{"formula": "V3Mn2Al2", "sg": "R-3m", "case": "neutral vacancy on the vanadium sublattice (4-fold site), 28-atom cell", "xc": "LDA", "remark": "doubtful", "DOS within ~0.4 eV of EF [states/eV per atom]": 0.848, "spin polarisation in the vicinity of the Fermi level [%]": -13.05, "total spin moment ms of the cell [μ_B]": 8.678, "maximum local spin moment [μ_B]": 2.849}